[HISS] N_O accompanied by added F near the interface of an a-SiO2 layer on a-InGaZnO4 (model #2), 6.4 angstroms inside the InGaZnO4 (amorphous) from interface 1 (remark: one site in one model; includes a wider rearrangement of the stack; an unsure charge correction; a nearby site is lower; a lower state of another sort isn't counted; not checked against measurements): binding energy (positive if bound) relative to a free F atom (Fermi level at the VBM of amorphous InGaZnO4) = 0.78 eV